| Crystal | Space group | Theory | Calculated band gap [eV] |
|---|---|---|---|
| Sr6SnO8 | Fm-3m | GW (G0W0@r²SCAN) | 4.62 |
| orthorhombic Rb$_{5}$Nb$_{2}$S$_{4}$Cl$_{9}$ | Immm, #71 | HSE | 2.62 |
| cubic Sr$_{3}$P$_{2}$ (tristrontium diphosphide) | Ia-3, #206 | HSE | 2.03 |
| Tl2ThI4Br2 | C2/m | r²SCAN+rVV10 | 3.09 |
| tetragonal Cu$_{2}$InAlS$_{4}$ | I-42m, #121 | HSE | 1.76 |
| monoclinic K$_{2}$ScNpS$_{4}$ | P2/m, #10 | HSE | 1.23 |
| orthorhombic RbVF$_{4}$ | Cmmm, #65 | HSE | 3.57 |
| Mg2ZrS4 | P4122 | HSE | 2.40 |
| TiVO4 | C2/m | GW (G0W0@r²SCAN) | 1.58 |
| trigonal Cs$_{3}$BaNi$_{2}$F$_{9}$ | P-3m1, #164 | r²SCAN+U | 5.28 |
| orthorhombic Cr$_{5}$Rh | Cmmm, #65 | r²SCAN | 0.00 |
| Sr2TaMoO6 | Fm-3m | HSE | 1.36 |
| rhombohedral Tl$_{2}$PbMgO$_{6}$ | R3, #146 | HSE | 1.29 |
| monoclinic CdReO$_{4}$I | C2/m, #12 | r²SCAN | 2.30 |
| trigonal ZnGeSe$_{2}$ | P3m1, #156 | r²SCAN+rVV10 | 1.30 |
| Cs2Y2PaSe6 | C2/m | HSE | 2.11 |
| Fe7ZnAl4 | P-3m1 | HSE | 0.00 |
| orthorhombic CaGaGe | Imm2, #44 | r²SCAN | 0.00 |
| monoclinic C$_{4}$H$_{4}$BrN$_{2}$NaO$_{3}$ | C2/c, #15 | HSE | 4.47 |
| CuSeO4·H2O | P-1 | r²SCAN+U | 2.42 |
| orthorhombic KNaSiF$_{6}$ (sodium potassium fluorosilicate) | Pnma, #62 | HSE | 9.63 |
| double perovskite La$_{2}$ZnPtO$_{6}$ | - | HSE | 3.35 |
| tetragonal Rb$_{2}$TeF$_{6}$ | I4/m, #87 | HSE | 5.45 |
| monoclinic CoNiAs$_{6}$ | C2/m, #12 | HSE | 0.00 |